DFT results

- hexagonal La2O3 [P-3m1], Al on La's site next to a vacancy of O, charge -2, spin 1, on the O site with 4 La at a mean 2.39 Å, about C1 symmetry, nucleus: La with 6 O at 2.38 to 2.84 Å, with the most spin: HSE (remark: hardly checked against measurements for such a metal; the ground state is unsure; probably depends on the cell's size; the orbital term is left out, and may be large; the isotropic part lacks core polarization) isotropic ¹³⁹La hyperfine coupling a 37.5 MHz, axial ¹³⁹La hyperfine coupling b (A∥ = a + 2b) 7.03 MHz